DFT results

Compound	Symmetry	Case	Functional	Mean atomic volume [A^3/atom]
Cu3HfTa3O11	P63/m	-	r2SCAN+U	12
Sr3PtSe2	Cmcm	-	r2SCAN+rVV10	29
Cd14TiTe16	P-42m	-	DFT (r2SCAN)	35
Mo8B16H	R3m	no spin	DFT (r2SCAN)	9
PrFeGe2O7	P21/c	-	r2SCAN+U	13
Cs2Cd3S4	P42/mcm	-	r2SCAN+rVV10	29
tetragonal Sr2MgTeO6	-	-	DFT (r2SCAN)	12
Fe2Co	P-3m1	-	DFT (r2SCAN)	11
Pd8CuAg5Hg2	I4/mmm	-	DFT (r2SCAN)	16
CoRh2Zn	P4/mmm	-	DFT (r2SCAN)	13
Hf4Nb8TlSi12Sb8Te4	Cmmm	-	r2SCAN+rVV10	20
IrPt5ZnAl	P4/mmm	-	DFT (r2SCAN)	15